Calculated properties

an N vacancy near the interface of Si3N4 on the polar faces of Al0.25Ga0.75N (5.9 Å into the Al0.25Ga0.75N from interface 2, the N face, (000-1), of Al0.25Ga0.75N against Si3N4, at a site bonded to 2 Al + 2 Ga, Fermi level at the VBM of Al0.25Ga0.75N, against N2 molecules) was studied in DFT (r2SCAN) (remark: one site in one model; not checked against measurements), where its E_form(q = +1) equals 2.42 eV, its E_form(q = 0) equals 5.15 eV and its E_form(q = -1) equals 8.21 eV.
an O vacancy holding one H in amorphous In-Sn oxide (In:Sn = 9:1) (mean over sites, Fermi level at the conduction band minimum, against ½O2 and ½H2) was studied in HISS (remark: a learned potential made the glass; not checked against measurements; some of its traps are shallow in r2SCAN, and may ionise in a larger cell; at some sites another trap is over 1 eV lower), where its E_form, charge state -1 equals 5.55 eV.
Within r²SCAN+rVV10//rev-vdW-DF2, atomic H adsorbed on Al/Rh-terminated RhAl(110) precovered with 15.8 Rh per nm² (1.01 nm² cell) (remark: the same calculation in rev-vdW-DF2 missed its lab check on clean surfaces) is found to have a formation energy relative to H₂(g) of -0.77 eV and a change in E_ads with respect to the pristine surface (positive = less strongly bound) of -0.17 eV.
O-site F in amorphous Ga-Zn mixed oxide ([Ga]:[Zn] = 1:1) (relative to half a molecule each of F₂ and O₂, electron chemical potential at the CBM, O site originally bonded to Ga at 1.85, 1.86 and 1.87 Å) was studied in HISS (remark: a learned potential made the glass; not checked against measurements; one site in one model), where its E_form, charge state +1 equals 0.48 eV.
CH₃CH(CH₃)NC(CH₃)N on Al/Ni-terminated NiAl(110) at an initial Al adatom coverage of 12.8 × 10¹⁴ cm⁻² (surface cell area 0.94 nm²) was studied in r²SCAN+rVV10//rev-vdW-DF2 (remark: the same calculation in rev-vdW-DF2 missed its lab check on clean surfaces; the surface itself rearranges), where its formation energy taking CH₄(g), NH₃(g) and H₂(g) as reference states equals 3.26 eV and its change in E_ads with respect to the pristine surface (positive = less strongly bound) equals -0.74 eV.
Nb(CH₃) adsorbed on the Si-terminated NbSi₂(10-12) surface precovered with 9.8 Si atoms/nm² (surface cell area 1.53 nm²) was studied in optB88-vdW//rev-vdW-DF2 (remark: the same calculation in rev-vdW-DF2 missed its lab check on clean surfaces), where its formation energy w.r.t. Nb(s) + CH₄(g) + H₂(g) equals -0.33 eV and its change in E_ads with respect to the pristine surface (positive = less strongly bound) equals -0.66 eV.
Ir(cyclo[CCH2CH2CHCHCH2CH2CH])(MeCp) adsorbed on Ir(111) precovered with 3.7 N per nm² (surface cell area 1.61 nm²) was studied in optB88-vdW//rev-vdW-DF2 (remark: the same calculation in rev-vdW-DF2 missed its lab check on clean surfaces; an adsorbate's ring lies on the surface, and has nearly left its metal), where its formation energy w.r.t. Ir(s) + CH₄(g) + H₂(g) equals 12.03 eV and its change in E_ads with respect to the pristine surface (positive = less strongly bound) equals 0.63 eV.
Within hybrid DFT (HSE06), O_N in the vicinity of the SiO₂/Si₃N₄ heterointerface (2.4 Å into the amorphous Si3N4 from interface 2, at a site bonded to 3 Si, Fermi level at the VBM of amorphous Si3N4, against O2 molecules and N2 molecules) (remark: one site in one model; not checked against measurements) is found to have an E_form(q = +1) of -3.33 eV.